Simulation summary

Calculations on interstitial H in amorphous InGaZnO4 of low density (4.75 g/cm³) (168-atom sample no. 8) with r2SCAN (remark: a learned potential made the glass; not checked against measurements) yield an average site energy over all O sites, referenced to the lowest-energy configuration found, q = +1 of 1.21 eV and a spread (standard deviation) of the site energies over all O sites, charge state +1 of 0.39 eV.